Simulation summary

TaWAl₁₀ (space group P312), uniaxial [112̄0] strain of -1.2% / SevenNet-l3i5 (machine-learned potential) / energy relative to the unstrained structure: 0.671 meV atom⁻¹ / σ (uniaxial, tension positive): -1.133 GPa